DFT (r2SCAN) gives MgAuO2 in Cmmm a states at the Fermi level of 0.11 per eV per atom.
r2SCAN+rVV10 predicts that Y₅Sb₄Te in Immm has a states at the Fermi level of 0.21 per eV per atom.
DFT (r2SCAN) gives NaGeTeO5 in C2/c a states at the Fermi level of 0.071 per eV per atom.
DFT (r2SCAN) gives CaLaPd₂P₂ in P6₃/mmc a states at the Fermi level of 0.23 per eV per atom.
DFT (r2SCAN) gives Pd₄Au₃ in C2/m a states at the Fermi level of 0.77 per eV per atom.
DFT (r2SCAN) gives Au3Zn in I41/acd a states at the Fermi level of 0.20 per eV per atom.
DFT (r2SCAN) predicts that La₂RhZn₂ in C2/m has a states at the Fermi level of 0.72 per eV per atom.
DFT (r2SCAN) gives ScHfNi₂ in Fm-3m a states at the Fermi level of 0.75 per eV per atom.
DFT (r2SCAN) predicts that YPd₂Ag₃ in P6/mmm has a states at the Fermi level of 0.36 per eV per atom.
DFT (r2SCAN) gives Sc₃Ni₄Ge₂Si₂ in Immm a states at the Fermi level of 0.41 per eV per atom.
DFT (r2SCAN) gives La2Rh6B in Fm-3m a states at the Fermi level of 0.81 per eV per atom.
DFT (r2SCAN) gives Y4Al3Si in Imm2 a states at the Fermi level of 0.49 per eV per atom.